Calculated properties

We ran PBEsol on the band of the symmetric Si-H stretch of SiH3 bonded to Si (one mode per cell) at the reacting site after the step SiH4(g) → SiH3* + H* (at the two atoms of one dimer (bare Si and bare Si)) on clean Si0.25Ge0.75(001)-2×1 (2.5 nm² supercell) (remark: not checked against measurements; the product may have lower forms; rough, from few k-points) and found that its infrared intensity (per cell, summed over both in-plane directions) is 65 km/mol.